Task: estimate the transition-state theory on rev-vdW-DF2//r²SCAN+rVV10 result for the reaction N-H* + MoCl5 → N-MoCl4* + HCl at a full inhibitor layer of acetylacetone (enol) (bound by Hacac + NH2* → C5H7O2* + NH3; 3.4 per nm²) on amorphous Si₃N₄, surface groups: 4.3 NH₂/nm² + 4.3 NH/nm² (lateral cell area 1.16 nm², under 10 Pa of gas) (remark: not checked against measurements; from a constrained structure, not a true saddle; its edge-sharing tetrahedra may be unusually reactive; one patch of a glass that a learned potential made; the slab has a lower form; with estimated vibrations).
Answer: base-10 logarithm of the unimolecular rate constant from the adsorbed state in s⁻¹ at 400 °C -33.9

Task: estimate the transition-state theory on optB88-vdW//r²SCAN+rVV10 result for the reaction O-H* + Si3H8 → O-SiH2(SiH3)* + SiH4 on methylated amorphous SiO₂ as a model for SiOCH, with 2.8 Si–CH₃ nm⁻² and 1.4 OH nm⁻² (lateral cell area 1.45 nm², under 10 Pa of gas) (remark: r2SCAN+rVV10 missed its lab check on sticking probabilities; one patch of a glass that a learned potential made; the slab may have a lower form; with estimated vibrations).
Answer: base-10 logarithm of the unimolecular rate constant from the adsorbed state in s⁻¹ at 250 °C -4.6

Task: estimate the transition-state theory on optB88-vdW//r²SCAN+rVV10 result for the reaction HfI4 → HfI3* + I* at a full inhibitor layer of acetylacetone (enol) (bound by Hacac → C5H7O2* + ½ H2; 2.7 per nm²) on pristine W(110) (lateral cell area 1.48 nm², under 10 Pa of gas) (remark: not checked against measurements; from a constrained structure, not a true saddle; with estimated vibrations).
Answer: base-10 logarithm of the unimolecular rate constant from the adsorbed state in s⁻¹ at 250 °C -4.2

Task: estimate the transition-state theory on optB88-vdW//r²SCAN+rVV10 result for the reaction TiCl4 → TiCl3* + Cl* on a-Al₂O₃ (7.2 OH/nm²) (lateral cell area 1.11 nm², under 10 Pa of gas) (remark: r2SCAN+rVV10 missed its lab check on sticking probabilities; an unconfirmed saddle; one patch of a glass that a learned potential made; other bonds change too; the saddle may be that of another motion; the slab has a lower form; with estimated vibrations).
Answer: base-10 logarithm of the unimolecular rate constant from the adsorbed state in s⁻¹ at 250 °C 8.5